{"formula": "first intermediate in the aqueous oxidation of the Si-Ge bond of SiH2(OH)-GeH3 (a cluster model of SiGe) by peracetic acid with HF", "case": "3 further explicit waters, etchant at 1 mol/L, its parts already together, multistep oxidation; at this point: adduct", "xc": "B3LYP-D4/C-PCM", "Si–Ge_LG distance (LG: leaving group) [angstrom]": 2.389, "new-bond length d(Si–F) [angstrom]": 1.708, "angle of the new bond relative to the bond to the leaving group [deg]": 100}
{"formula": "intermediate IM2 in the Si-Ge bond-breaking reaction of NH₂O⁻(aq) with the SiGe model cluster Si(GeH₃)₂(OH)-GeH₃", "case": "3 further explicit waters, etchant at 1 mol/L, associative path; at this point: with the bond broken and a new group on the center", "xc": "B3LYP-D4/C-PCM", "Si–Ge_LG distance (LG: leaving group) [angstrom]": 4.135}
{"formula": "Si(OH)₃-Ge(GeH₃)₃ dissolved in water", "case": "starting structure, before any attack on the bond at the dash", "xc": "B3LYP-D4/C-PCM", "Si–Ge_LG distance (LG: leaving group) [angstrom]": 2.380}
{"formula": "first transition state for hydrolysis of the Si-Ge bond of the SiGe cluster model Si(GeH₃)(SiH₃)(OH)-GeH₃ in aqueous solution", "case": "3 further explicit waters, in pure water, direct path with no adduct; at this point: Si-O forms, Si-Ge breaks and 2 H transfers", "xc": "B3LYP-D4/C-PCM", "Si–Ge_LG distance (LG: leaving group) [angstrom]": 2.880, "magnitude of the imaginary frequency ν‡ [cm-1]": 150, "bond-forming Si–O distance [angstrom]": 1.774, "∠(forming bond, bond to LG) [deg]": 175}
{"formula": "INT1 for aqueous OH⁻/N(CH₃)₄⁺-mediated Si–Ge cleavage in Si(GeH₃)₃–GeH₃ (SiGe cluster model)", "case": "3 further explicit waters, etchant at 1 mol/L, its parts already together, associative path; at this point: adduct", "xc": "B3LYP-D4/C-PCM", "Si–Ge_LG distance (LG: leaving group) [angstrom]": 2.389, "new-bond length d(Si–O) [angstrom]": 1.788, "angle of the new bond relative to the bond to the leaving group [deg]": 101}
{"formula": "second transition state in the aqueous cleavage of the Si-Ge bond of Si(OH)-Ge at a corner of a ten-atom cage cut from silicon and capped with H, as on a (111) face, with Si elsewhere (a cluster model of SiGe) by OH⁻", "case": "3 further explicit waters, etchant at 1 mol/L, direct path with no adduct; at this point: H transfer", "xc": "B3LYP-D4/C-PCM", "Si–Ge_LG distance (LG: leaving group) [angstrom]": 4.143, "magnitude of the imaginary frequency ν‡ [cm-1]": 1465}
{"formula": "TS2, oxidation of Si-Ge by H₂SO₅ in water, cluster SiH(GeH₃)(OH)-GeH₃ (model of SiGe)", "case": "3 further explicit waters, etchant at 1 mol/L, its parts already together, multistep oxidation; at this point: H transfer", "xc": "B3LYP-D4/C-PCM", "Si–Ge_LG distance (LG: leaving group) [angstrom]": 2.396, "magnitude of the imaginary frequency ν‡ [cm-1]": 106}
{"formula": "first saddle point on the reaction path for Si–Ge bond breaking by water with H₃PO₄ assistance in the water-solvated SiGe model cluster SiH(OH)₂-GeH₃", "case": "3 further explicit waters, etchant at 1 mol/L, associative path; at this point: Si-O forms and H transfer", "xc": "B3LYP-D4/C-PCM", "Si–Ge_LG distance (LG: leaving group) [angstrom]": 2.415, "magnitude of the imaginary frequency ν‡ [cm-1]": 641, "bond-forming Si–O distance [angstrom]": 1.893, "∠(forming bond, bond to LG) [deg]": 90}
{"formula": "second intermediate of the Si(OH)₃–Ge(SiH₃)₃ cluster (modelling SiGe) during hydrolytic cleavage of its Si–Ge bond in water", "case": "3 further explicit waters, in pure water, associative path; at this point: with the bond broken and a new group on the center", "xc": "B3LYP-D4/C-PCM", "Si–Ge_LG distance (LG: leaving group) [angstrom]": 4.339}
{"formula": "the second intermediate in the aqueous cleavage of the Si-Ge bond of Si(GeH3)(OH)2-GeH3 (a cluster model of SiGe) by F⁻", "case": "6 further explicit waters, etchant at 1 mol/L, associative path; at this point: with the bond broken and a new group on the center", "xc": "B3LYP-D4/C-PCM", "Si–Ge_LG distance (LG: leaving group) [angstrom]": 4.238, "new-bond length d(Si–F) [angstrom]": 1.627, "angle of the new bond relative to the bond to the leaving group [deg]": 147}
{"formula": "second transition state for NH₃-assisted hydrolysis of the Si–Ge bond in the SiGe cluster model SiH₃-GeH₃ in aqueous solution", "case": "3 further explicit waters, etchant at 1 mol/L, direct path with no adduct; at this point: H transfer", "xc": "B3LYP-D4/C-PCM", "Si–Ge_LG distance (LG: leaving group) [angstrom]": 4.175, "magnitude of the imaginary frequency ν‡ [cm-1]": 1292}
{"formula": "third transition state for cleavage of the Si–Ge bond in the SiGe cluster model SiH₂(GeH₃)-GeH₃ by OH⁻ in aqueous solution", "case": "6 further explicit waters, etchant at 1 mol/L, associative path; at this point: H transfer", "xc": "B3LYP-D4/C-PCM", "Si–Ge_LG distance (LG: leaving group) [angstrom]": 4.145, "magnitude of the imaginary frequency ν‡ [cm-1]": 1404}
{"formula": "intermediate IM2 in the Si-Ge bond-breaking reaction of HF₂⁻(aq) with the SiGe model cluster SiH₂(GeH₃)-GeH₃", "case": "2 further explicit waters, etchant at 1 mol/L, associative path; at this point: with the bond broken and a new group on the center", "xc": "B3LYP-D4/C-PCM", "Si–Ge_LG distance (LG: leaving group) [angstrom]": 4.022, "new-bond length d(Si–F) [angstrom]": 1.652, "angle of the new bond relative to the bond to the leaving group [deg]": 69}
{"formula": "the transition state in the aqueous oxidation of the Si-Ge bond of Si(GeH3)3-GeH3 (a cluster model of SiGe) by peracetic acid with HF", "case": "3 further explicit waters, etchant at 1 mol/L, its parts already together, one-step oxidation; at this point: Si-O forms, Ge-O forms, Si-Ge breaks, O-O breaks and 3 H transfers", "xc": "B3LYP-D4/C-PCM", "Si–Ge_LG distance (LG: leaving group) [angstrom]": 2.465, "magnitude of the imaginary frequency ν‡ [cm-1]": 393, "bond-forming Si–O distance [angstrom]": 1.877, "∠(forming bond, bond to LG) [deg]": 74}
{"formula": "second transition state in the aqueous oxidation of the Si-Ge bond of Si(GeH3)2(OH)-GeH3 (a cluster model of SiGe) by H2O2 with NH3", "case": "3 further explicit waters, etchant at 1 mol/L, its parts already together, multistep oxidation; at this point: Ge-O forms, Si-Ge breaks, O-O breaks and H transfer", "xc": "B3LYP-D4/C-PCM", "Si–Ge_LG distance (LG: leaving group) [angstrom]": 2.576, "magnitude of the imaginary frequency ν‡ [cm-1]": 449}
{"formula": "second transition state in the aqueous cleavage of the Si-Ge bond of SiH2(OH)-GeH3 (a cluster model of SiGe) by F⁻ with NH4⁺", "case": "3 further explicit waters, etchant at 1 mol/L, its parts already together, associative path; at this point: Si-Ge breaks", "xc": "B3LYP-D4/C-PCM", "Si–Ge_LG distance (LG: leaving group) [angstrom]": 3.290, "magnitude of the imaginary frequency ν‡ [cm-1]": 37}